Calculations on TaTi3Mo2 (space group P4/mmm) with DFT-r2SCAN yield an atomic volume of 16.6 Å^3/atom.

With SevenNet-l3i5 (machine-learned potential), we obtain for Fe6ZnGe (space group P4/mmm) an atomic volume of 12.2 Å^3/atom.